Crystal & Symmetry & Case & Theory & Result & lab value \\
\hline
TaO(AsO4) & C2 & - & TASK & computed excess of the least direct gap over the band gap in TASK 0.48 eV & - \\
low-temperature tetragonal NiLa$_{2}$O$_{4}$ & - & - & r2SCAN+U & lowest optical vibration at Γ 72 cm⁻¹ & - \\
Pb$_{2}$SrSeS$_{2}$ & Immm & - & r2SCAN+rVV10 & magnetic moment 0.00 μB/atom & - \\
NaCl-type PaAs & - & - & HSE06, intrinsic part, bands filled at 300 K & spin Hall conductivity in HSE06 -619 ħ/e S/cm; spin Hall conductivity in HSE06 with the spin along its own flow 0 ħ/e S/cm & - \\
lithium cadmium aluminum telluride (LiCd$_{2}$AlTe$_{4}$) & Pmn2$_{1}$ & - & r2SCAN+rVV10 & bulk modulus 35 GPa & - \\
TlEu6Ag3Te14 & P63/mcm & (11-20) surface & r2SCAN+rVV10 & surface energy 0.54 J/m2 & - \\
(100) Sc$_{6}$O$_{4}$Se$_{5}$ surface & C2/m & - & r2SCAN+rVV10 & surface energy 0.58 J/m2 & - \\
MgSr$_{2}$TeO$_{6}$ & R-3 & - & r2SCAN, without spin-orbit coupling, over all directions & electron effective mass 0.46 m_e & - \\
Zn$_{3}$GeP$_{2}$Se$_{2}$ & P-4m2 & temperature: 300 & Boltzmann equation in the hybrid HSE06 & mean lattice thermal conductivity at 300 K by the Boltzmann equation in HSE06 16.72 W/(m K); lattice thermal conductivity in its worst direction at 300 K by the Boltzmann equation in HSE06 12.84 W/(m K); ratio of the best direction's lattice thermal conductivity to the worst's at 300 K by the Boltzmann equation in HSE06 1.45; mean width of the phonons, as a share of their frequency, at 300 K by the Boltzmann equation in HSE06 0.76 %; share of the lattice thermal conductivity that is tunnelling between modes at 300 K by the Boltzmann equation in HSE06 0.70 % & - \\
indium gallium sulfide (InGa$_{2}$S$_{3}$) & Pnnm & (100) slab & r2SCAN+rVV10 & surface energy 0.66 J/m2 & - \\
Sc2Rh6B & Fm-3m & - & r²SCAN & product of λ and the phonons' mean square energy in r2SCAN, with any correction for spin-orbit coupling 155 meV²; logarithmic mean energy of the phonons that couple in r2SCAN, with any correction for spin-orbit coupling 19.5 meV & - \\
Be$_{2}$TeSe & I-42d & - & HSE06 & computed least direct gap 2.93 eV; density 4.77 g/cm³; energy above competing phases 27 meV/atom & - \\
strontium neodymium telluride (SrNd$_{2}$Te$_{4}$) & P2/m & (10-1) slab & r2SCAN+rVV10 & surface energy 0.49 J/m2 & - \\
Mg3SiN & Pm-3m & - & GGA-PBEsol & density 2.54 g/cm³; energy above competing phases 166 meV/atom; states at Fermi level 0.69 per eV per atom & - \\
LuYO2S & P3m1 & - & HSE06 & computed band gap 4.20 eV & - \\
TaTi$_{2}$O$_{2}$N$_{3}$ & Cmcm & - & r²SCAN & bulk modulus 218 GPa & - \\
Zr$_{6}$AsS$_{4}$ & C2/m & - & r²SCAN & volume 19.3 Å³/atom & - \\
Pb$_{2}$Ag$_{2}$Te$_{2}$Se & R-3m & - & r2SCAN+rVV10 & magnetic moment 0.00 μB/atom & - \\
NiPd2ZnAl2 & Pmc21 & - & r²SCAN & shear modulus 57 GPa; Young's modulus 154 GPa & - \\
cadmium germanium diarsenide (CdGeAs$_{2}$) & Pna2$_{1}$ & - & HSE06 & computed band gap 0.66 eV & CdGeAs2 (I-42d): band gap = 0.53 eV (0 K) \\
RbAu3S2 & P-3m1 & - & r²SCAN & magnetic moment 0.00 μB/atom & - \\
MgHfZrN3 & C2/m & - & r²SCAN & formation energy -1.73 eV/atom & - \\
AlSnO$_{5}$B & Cmc2$_{1}$ & - & r²SCAN & density 4.84 g/cm³; energy above competing phases 203 meV/atom; cohesive energy 5.72 eV/atom & - \\
TlCs$_{2}$As$_{4}$P$_{3}$ & Cc & - & r2SCAN+rVV10 & density 4.38 g/cm³; energy above competing phases 55 meV/atom; cohesive energy 2.99 eV/atom & - \\
(110) rock-salt magnesium telluride surface & - & - & r²SCAN & surface energy 0.40 J/m2 & - \\
K2NiF4-type Ba2RuO4 & I4/mmm & - & r²SCAN & shear modulus 58 GPa; Young's modulus 149 GPa & - \\
Cu2SnSiS4 & P3121 & - & r2SCANh & volume 20.2 Å³/atom & - \\
magnesium zinc selenide (MgZn$_{3}$Se$_{4}$) & I-42m & - & a model fitted to full electron-phonon transport (PBEsol, on bands fitted to HSE06's) & best power factor with electrons, as a mean over directions, by a model fitted to full matrix elements 4.8 μW/(cm K²) & - \\
CuMgAuSiTe4 & I-4 & - & HSE06+D3 & formation energy -0.28 eV/atom & - \\
SrRu2As2 & I4/mmm & - & r²SCAN & magnetic moment 0.00 μB/atom & - \\
osmium molybdenum telluride (OsMo$_{2}$Te$_{4}$) & P-1 & - & HSE06 & computed least direct gap 0.90 eV & - \\
copper magnesium fluoride (CuMgF$_{4}$) & C2/m & - & r2SCAN+U & density 4.06 g/cm³ & - \\